crystal	space group	functional	result
NpBaLiF₈	I-4	r2SCAN shifted to the HSE06 gap	n_⊥c (λ = 589 nm) 1.56; refractive index at 589 nm for light polarized along c 1.61
PdSiSeS₂	C2/m	r2SCAN+rVV10 shifted to the HSE06 gap	RI at 589 nm (vibration direction 5° from a) 2.50; n (E ∥ b, λ = 589 nm) 3.13; refractive index at 589 nm for light polarized nearly perpendicular to the ab plane 3.20
CrLaSrO₄	I4mm	r2SCAN+U shifted to the HSE06 gap	n_⊥c (λ = 589 nm) 2.11; refractive index at 589 nm for light polarized along c 2.15
NpYCa₂O₆	R3	r2SCAN shifted to the HSE06 gap	n_⊥c (λ = 589 nm) 1.96; refractive index at 589 nm for light polarized along c 1.95
C₁₀H₁₁BrN₄	P-1	r2SCAN+rVV10 shifted to the HSE06 gap	n (λ = 589 nm, E at 33° to b) 1.54; 589 nm index of refraction with vibration direction approximately normal to (100) 1.84; principal index of refraction at λ = 589 nm with vibration direction 37° from c 2.02
Ga₄SrSe₇	Pmn2₁	r2SCAN+rVV10 shifted to the HSE06 gap	refractive index at 589 nm for light polarized along a 2.78; n (E ∥ b, λ = 589 nm) 2.70; refractive index at 589 nm for light polarized along c 2.65
ReNa₂O₃	P6₃/mcm	r2SCAN shifted to the HSE06 gap	n_⊥c (λ = 589 nm) 2.04; refractive index at 589 nm for light polarized along c 2.69
PaPtMnO₆	C2/c	r2SCAN shifted to the HSE06 gap	RI at 589 nm (vibration direction 36° from a) 2.76; principal index of refraction at λ = 589 nm with vibration direction 37° from c 3.08; n (E ∥ b, λ = 589 nm) 3.11
CaFr₂At₄	I4/mmm	r2SCAN shifted to the HSE06 gap + spin-orbit coupling	n_⊥c (λ = 589 nm) 2.05; refractive index at 589 nm for light polarized along c 2.06
Ga₂SrBr₄	C2/m	r2SCAN+rVV10 shifted to the HSE06 gap	RI at 589 nm (vibration direction 31° from a) 2.18; principal index of refraction at λ = 589 nm with vibration direction 18° from c 2.35; n (E ∥ b, λ = 589 nm) 2.58
InTe (indium monotelluride)	C2/m	r2SCAN+rVV10 shifted to the HSE06 gap	n (E ∥ b, λ = 589 nm) 3.54; RI (589 nm, ⊥ bc plane) 3.64; refractive index at 589 nm for light polarized along c 3.81
C₁₀H₁₄N₈NiO₂	C2/m	r2SCAN+rVV10 shifted to the HSE06 gap	RI at 589 nm (vibration direction 11° from a) 1.56; principal index of refraction at λ = 589 nm with vibration direction 33° from c 1.61; n (E ∥ b, λ = 589 nm) 1.79